Computed values

r2SCAN predicts that Ti$_{6}$VSb$_{2}$ in P$\bar{6}$2m, hexagonal has a lattice parameter a of 7.280 Å and a unit-cell edge length c of 3.514 Å.
PBEsol gives Ca$_{3}$PdIn$_{3}$Sn$_{2}$ in P$\bar{6}$2m, hexagonal a wavenumber of the lowest-lying optical phonon at the Brillouin zone centre (negative if imaginary) of 61.93 1/cm.